DFT results

1. monoclinic TmAcW2N6 (C2/c): r2SCAN nearest neighbours (W–N) 1.79 Å, nearest neighbours (Tm–N) 2.30 Å, nearest neighbours (Ac–N) 2.60 Å
2. trigonal YGaI (P-3m1): r2SCAN+rVV10 nearest neighbours (Ga–Ga) 2.49 Å, nearest neighbours (Y–Ga) 2.93 Å, nearest neighbours (Y–I) 3.12 Å
3. hexagonal YbCuAl (P-62m): r2SCAN nearest neighbours (Cu–Al) 2.59 Å, nearest neighbours (Yb–Cu) 2.90 Å
4. monoclinic V4O9 (C2/m): r2SCAN+U nearest neighbours (V–O) 1.59 Å